Ga4AsBi3 in P-43m, neutral As monovacancy (V_As), 32-atom simulation cell; HSE12s; electronic density of states near the Fermi level (within about 0.4 eV) 0.355 states/eV per atom
InAu7Ge2 in I4/mmm, Ni atom occupying an Au lattice site (Ni_Au) (4-fold site), 14.3% Ni substitution; r²SCAN+SOC; electronic density of states near the Fermi level (within about 0.4 eV) 0.401 states/eV per atom